At the transition-state theory on rev-vdW-DF2//r2SCAN+rVV10 level, the reaction Ru(tmm)(CO)3 → C7H5O3Ru* + H* (by C-H scission; Ru(tmm)(CO)3 = tricarbonyl(trimethylenemethane)ruthenium) at a full inhibitor layer of 1,3-dimethylimidazol-2-ylidene (bound by IMe → C5H7N2* + ½ H2; 3.8 per nm²), less one molecule per cell, on Ru(0001) (clean surface) (1.57 nm² supercell, gas pressure 10 Pa) (remark: not checked against measurements; from a constrained structure, not a true saddle; the top may be a constrained point on the way into the layer; with estimated vibrations) shows an Arrhenius activation energy at 250 °C, relative to the adsorbed state of 0.93 eV, a lg(k/s⁻¹) for the reaction starting from the adsorbed state, 250 °C of 3.5, a log10(k_−1/s⁻¹) for the reverse step at 250 °C of 2.9 and a log10 of the reaction probability per surface collision at 250 °C of -8.4.